DFT results

HfO2 (Pca21), Y on Hf's site, charge 0, spin 1/2, about C1 symmetry, nucleus: Hf with 7 O at 2.02 to 2.22 Å, 2.2 Å from the atom with the most spin by PBEsol on HSE06 geometries (remark: a lower, rearranged state exists; the defect's images may have set the spin's place; the electron may be partly the host's own) -> net spin on the atom (in its Voronoi cell) -0.011 electrons
carbon (Fd-3m), (Ge_{C} + Mg_{C}) complex, charge +1, spin 1/2, about Cs symmetry, nucleus: C with 3 C at 1.47 to 1.64 Å, 1 Mg at 1.83 Å and 1 Ge at 2.35 Å, 3.01 Å from the atom with the most spin, mean of 2 alike by r²SCAN on HSE06 geometries -> net spin on the atom (in its Voronoi cell) 0.044 electrons
diamond cubic Si (Fd-3m), B on Si's site next to Se on Si's site, charge 0, spin 1/2, about Cs symmetry, nucleus: Si with 3 Si at 2.34 to 2.35 Å and 1 Se at 2.51 Å, 4.02 Å from the atom with the most spin by DFT-HSE06 (remark: probably depends on the cell's size) -> net spin on the atom (in its Voronoi cell) 0.096 electrons, net s spin on the atom (in its PAW sphere) 0.003 electrons, net p spin on the atom (in its PAW sphere) 0.031 electrons, net d spin on the atom (in its PAW sphere) 0.001 electrons
4H-carborundum, (Si_{C} + O_{i}) complex, 4H polytype, charge -1, spin 1/2, on the hexagonal site of C, about Cs symmetry, nucleus: Si with 3 C at 1.86 to 1.89 Å and 1 Si at 2.22 Å, 2.22 Å from the atom with the most spin by DFT-HSE06 (remark: this charge is never the stable one) -> net spin on the atom (in its Voronoi cell) 0.177 electrons, net s spin on the atom (in its PAW sphere) 0.021 electrons, net p spin on the atom (in its PAW sphere) 0.083 electrons, net d spin on the atom (in its PAW sphere) 0.007 electrons
monoclinic zirconium oxide, point defect Cr_{Zr}, charge +1, spin 1/2, about C1 symmetry, nucleus: Zr with 7 O at 2.06 to 2.31 Å, 3.33 Å from the atom with the most spin by r²SCAN on HSE06 geometries -> net spin on the atom (in its Voronoi cell) 0.004 electrons
hexagonal lanthanum(III) oxide, point defect Zn_{La}, charge 0, spin 1/2, about Cs symmetry, nucleus: La with 7 O at 2.34 to 2.80 Å, 2.8 Å from the atom with the most spin, mean of 2 alike by DFT-HSE06 (remark: a lower, rearranged state exists) -> net spin on the atom (in its Voronoi cell) -0.005 electrons, net p spin on the atom (in its PAW sphere) -0.001 electrons, net d spin on the atom (in its PAW sphere) -0.002 electrons
zinc blende Si0.5Ge0.5 (F-43m), point defect Ag_{Si}, an ordered alloy, charge -1, spin 1, about C3v symmetry, nucleus: Ge with 4 Si at 2.39 to 2.40 Å, 6.12 Å from the atom with the most spin, mean of 3 alike by DD-PBE0 on HSE06 geometries (remark: the ground state is unsure) -> net spin on the atom (in its Voronoi cell) 0.021 electrons
α-Al2O3 (R-3c), C on O's site next to Hf on Al's site, charge 0, spin 1/2, about C1 symmetry, nucleus: Hf with 5 O at 1.99 to 2.15 Å and 1 C at 2.05 Å, part of the defect, 2.05 Å from the atom with the most spin by DD-PBE0 on HSE06 geometries -> net spin on the atom (in its Voronoi cell) 0.069 electrons
disilicon dinitride oxide (Cmc2_1), (N_{O} + N_{O}) complex, charge -1, spin 1/2, about Cs symmetry, nucleus: Si with 1 O at 1.62 Å and 3 N at 1.72 to 1.73 Å, 3.14 Å from the atom with the most spin, mean of 2 alike by DD-PBE0 on HSE06 geometries (remark: this charge is never the stable one) -> net spin on the atom (in its Voronoi cell) 0.000 electrons
ordered Hf0.5Zr0.5O2 (Pc), (F_{O} + Ti_{Hf}) complex, polar orthorhombic phase, Hf and Zr in alternate (001) planes, charge -1, spin 1, on the O site with 2 Hf and 1 Zr at a mean 2.11 Å, about C1 symmetry, nucleus: O with 1 Hf at 2.10 Å, 2 Zr at 2.13 to 2.18 Å and 1 Ti at 2.20 Å, 2.2 Å from the atom with the most spin by r²SCAN on HSE06 geometries -> net spin on the atom (in its Voronoi cell) 0.037 electrons
rutile GeO2 (P42/mnm), Ru on Ge's site, charge +1, spin 3/2, about D2h symmetry, nucleus: Ru with 6 O at 1.91 to 1.94 Å, part of the defect and with the most spin by r²SCAN on HSE06 geometries -> net spin on the atom (in its Voronoi cell) 1.992 electrons
HfSiO4 (I41/amd), P on Si's site next to a vacancy of Si, charge 0, spin 1/2, about C1 symmetry, nucleus: Hf with 8 O at 1.96 to 2.41 Å, 3.18 Å from the atom with the most spin by PBEsol on HSE06 geometries -> net spin on the atom (in its Voronoi cell) -0.001 electrons